1. InGa$_{4}$YN$_{6}$ [P3m1, #156], carbon at the nitrogen position (CN) (site 3 of 6), 1 in 18: DFT (PBEsol) a 3.324 Å, unit cell dimension c 16.42 Å, average bond length at the dopant site (4 nearest neighbors) 2.049 Å, relative change in mean atomic volume 0.380 %